First-principles data

Formula & Symmetry & Method & Result \\
\hline
Ti2TaMn2 & Cmcm & r2SCAN & states at the Fermi level per eV per atom of its element (Ti 3d) 0.45; states at the Fermi level per eV per atom of its element (Ta 5d) 0.30; states at the Fermi level per eV per atom of its element (Mn 3d) 0.50 \\
CaSbCl$_{6}$ & C2/m & r2SCAN+rVV10 & nearest neighbours (Sb–Cl) 2.51 Å; nearest neighbours (Ca–Cl) 2.72 Å \\